Ta$_{2}$Nb$_{4}$C$_{3}$N$_{3}$ in No. 164, neutral native carbon interstitial, 48-atom simulation cell, with respect to the elemental phases
functional: r2SCAN
formation energy: 4.44 eV

Cs$_{5}$H$_{4}$Br in No. 12, (010) facet, slab thickness = 9.1 Å
functional: HSEsol
calculated band gap: 3.08 eV

ZrNi$_{2}$P$_{2}$ in No. 139
functional: PBEsol+DMFT
largest lasting moment of a d shell in the paramagnet: 0.031 μB
largest instantaneous moment of a d shell: 0.951 μB

Pd$_{5}$Ni$_{4}$ in No. 71, (010) facet, slab thickness = 8.0 Å
functional: MEAM (force field)
surface energy: 1.71 J/m2

MgRhPdZn in No. 216, (110) facet, slab thickness = 8.6 Å
functional: r2SCAN
work function: 4.36 eV

HfZrAg$_{2}$ in No. 99, (110) facet, slab thickness = 7.3 Å
functional: HSE06
remark: doubtful: it includes the strain energy of another functional's geometry
surface energy: 1.71 J/m2

bismuth tungsten oxide in No. 41, molybdenum substitutional on tungsten, 1 out of 4
functional: mBEEF
remark: doubtful: it includes the strain energy of another functional's geometry
substitution energy: 0.51 eV

V$_{3}$Mo$_{2}$Pd in No. 123
functional: PBEsol
density of states within about 0.2 eV of the Fermi level: 1.037 states/eV per atom
shear modulus (Hill average): 68.26 GPa
Young's modulus (Hill average): 186.0 GPa
elastic constant C11: 370.8 GPa
elastic constant C12: 175.3 GPa
elastic constant C13: 143.1 GPa